{"formula": "Hf3TaS2Te6", "sg": "P2/m", "xc": "OFR2", "N(E) within ~0.4 eV of E_F [states/eV per atom]": 0.393}
{"formula": "NbCoP", "sg": "P-62m", "case": "(10-10) surface, 15.6 Å film", "xc": "HSE06 hybrid DFT", "remark": "doubtful: it includes the strain energy of another functional's geometry", "E_surf [J m⁻²]": 2.91}
{"formula": "lanthanum yttrium lutetium oxide La2Y2Lu2O9", "sg": "P-3m1", "case": "Hf substituting for Y (Hf(Y)), 1 out of 6", "xc": "r2SCAN+D3(BJ)-ATM", "net μ_spin per cell [μB]": 1, "largest atomic spin magnetic moment [μB]": 0.063}
{"formula": "RhCu4Al5 intermetallic", "case": "thin film exposing the (110) face, ~9 Å slab cut parallel to the {310} planes of the cubic parent structure", "xc": "AM05", "N(E) within ~0.2 eV of E_F [states/eV per atom]": 0.339}